crystal & symmetry & system & method & remark & result \\
\hline
TiNbAl$_{6}$ & No. 123 & - & DFT-r2SCAN & - & G 108 GPa; E 251 GPa \\
Zr3Cu3O & Fd-3m & - & DFT-r2SCAN & - & total magnetic moment per atom 0.00 Bohr magnetons per atom \\
Y$_{2}$Te$_{5}$O$_{13}$ & No. 2 & - & r²SCAN, averaged at 300 K, over all directions & - & average hole effective mass 2.80 m₀ \\
SmMoO4Cl & C2/m & - & DFT-HSE06 & 4f levels left out & theoretical smallest direct band-gap energy E$_{g}$,dir 4.28 eV; theoretical electronic band gap E$_{g}$ with SOC included 3.89 eV \\
MnBe$_{2}$Si & No. 119 & - & DFT-r2SCAN & - & particle elongation (Gibbs–Wulff construction) 1.07; particle flatness (Wulff model) 1; ⟨γ⟩_Wulff 2.083 J/m²; formation energy at a particle size of 5 nm -0.076 eV per atom; equilibrium morphology sphericity 0.92 \\
In$_{5}$Pb & No. 65 & - & DFT-r2SCAN & - & heat of formation 0.01 eV per atom \\
Cd2Ge2AsP3 & C2 & gap: HSE06, wavelength: 589, thickness: 500 & r²SCAN with independent particles and HSE06's gap, at long wavelengths & - & zero-frequency IPA refractive index n(0) 3.27; static birefringence Δn (IPA) 0.025 \\
Tb$_{2}$PbTe & No. 141 & neutral tellurium vacancy (V$_{Te}$), Te-rich regime & r²SCANh & - & defect formation energy 4.60 eV \\